Calculated properties

We ran LDA on ordered Si0.5Ge0.5 [P-3m1] and found that its theoretical minimum direct band gap is 0.612 eV.

When tellurium trioxide (TeO3) [P6322] is calculated with HSE06, the strong optical absorption onset E_onset at 10 μm⁻¹ is 4.161 eV, the reflectance at 589 nm is 15.73 %, the real part of the complex refractive index at 589 nm is 2.313, the k at 589 nm is 0.055, the real part of the complex refractive index at 193 nm is 2.027 and the k at 193 nm is 0.429.